| formula | space group | system | method | remark | result | measured |
|---|---|---|---|---|---|---|
| romarchite (OSn) | - | In substituting for Sn, 1-in-16 replacement | DFT (LDA) | - | DOS near E_F (about ±0.4 eV) 0.097 states/eV per atom | - |
| (100) ordered Cd₀.₂Hg₀.₈Te surface | #119 | thickness t = 4.7 Å | PBEsol+D3 | - | surface energy 0.35 J/m2 | - |
| Si-II | - | neutral lattice vacancy, 32-atom supercell, referenced to the pure elements | DFT (LDA) | doubtful: it includes the strain energy of another functional's geometry | E_form 1.14 eV | Si (Fd-3m): vacancy formation energy 3.6 eV (error 0.5 eV) |
| Al₃AsPSb | #156 | Se substituting for P, 1-in-4 replacement | DFT (LDA) | doubtful | net magnetic moment of the simulation cell (spin only) 0.239 μ_B; maximum local spin moment 0.006 μ_B | - |
| ordered W₀.₅Mo₀.₅Se₁.₇₅Te₀.₂₅ | #156 | neutral W-on-Mo antisite defect (site 1 of 2), 36-atom supercell | HSE06@PBE | - | calculated maximum bandgap in the neighbourhood of the Fermi energy 1.081 eV; calculated electronic gap between occupied and empty levels 1.081 eV | - |
| RbK5Cl6 | C2/m | (010) surface, 20.0 Å film | HSE06@PBE | - | calculated min. direct gap 5.685 eV | - |
| Hg2Zn3S2Se3 | Cm | Ga substituting for Hg (next to 3 S and 1 Se), 1 in 6 | WC | doubtful: it includes the strain energy of another functional's geometry | ΔE_sub -0.16 eV | - |
| ordered AlP₀.₈As₀.₂ | #82 | - | SevenNet-0 (machine-learned potential) | - | volume 21.3 Å³ per atom | - |
| (010) RbTeTl surface | #62 | thickness t = 10.2 Å | r²SCAN+D3(BJ) | - | E_vac − E_CBM 2.30 eV | - |
| SrCa3O4 | C2/m | (010) surface, 6.9 Å film | PBE+D3 | - | ionization potential 3.50 eV | - |
| TiVO4 | Pmn21 | (010) surface, 11.1 Å film | HSE06+D3(BJ)-ATM | - | total magnetic moment per atom 0.13 μB/atom | - |
| PbSi2 | P-6m2 | - | PET-OMat-S (machine-learned potential) | - | formation energy per atom 0.38 eV/atom | - |
| CdO₃Zn₂ | #146 | N substituting for O (site 2 of 4), dopant: N, 4.17% | DFT (LDA) | doubtful: the moment doesn't fit the electron count, so bands are partly filled on this k-mesh | net magnetic moment of the simulation cell (spin only) 0.628 μ_B; maximum local spin moment 0.082 μ_B | - |
| (112̄0) Li₂O₆SbTa surface | #148 | thickness t = 10.3 Å | DFT-PBEsol | - | E_vac − E_CBM 4.84 eV | - |
| (112̄0) AlMgO₄Sc surface | #160 | thickness t = 6.5 Å | DFT-r2SCAN | - | ionization potential 6.05 eV | - |
| (112̄0) Hg₂Na surface | #191 | thickness t = 10.3 Å | DFT-PBEsol | - | work function Φ 3.70 eV | - |
| (010) orthorhombic SiSr₂ surface | - | thickness t = 7.7 Å | PET-MAD-S 1.6 (machine-learned potential) | - | surface energy 0.71 J/m2 | - |
| Al4TeSeSO | - | sheet | MS2 | doubtful: it includes the strain energy of another functional's geometry | ΔE_mix vs. isostructural 2D Al₄TeSeS₂ and 2D Al₄TeSeO₂ 27.41 meV atom⁻¹ | - |
| (100) ordered Ge₀.₅Si₀.₅O₂ surface | #31 | thickness t = 4.2 Å | HSE06@PBE | - | ionization potential 8.56 eV | - |
| Se₄TiW | #187 | - | DFT (LDA) | doubtful: the average over energy may be far from the value at the Fermi level itself, and can even change the other way | DOS near E_F (about ±0.4 eV) 0.296 states/eV per atom | - |
| HfSSe | P3m1 | neutral Hf vacancy (site 1 of 4), 36-atom cell | PBE+D3(BJ) | - | mean outward displacement of first-shell atoms from the defect site -0.242 Å; maximum change in position of a host atom 0.949 Å | - |
| hcp Rh | P63/mmc | (0001) surface, 13.2 Å film | DFT-PBEsol | - | work function Φ 5.36 eV | Rh (fcc, Fm-3m): work function 4.8 eV (photoelectric) |
| BrClMgNa₄Te₂ | #107 | - | DFT-PBE | doubtful | total (electronic + ionic) dielectric constant 15.0 | - |
| (001) HfSe₂ surface | #14 | thickness t = 6.6 Å | RPBE | - | E_vac − E_CBM 4.55 eV | - |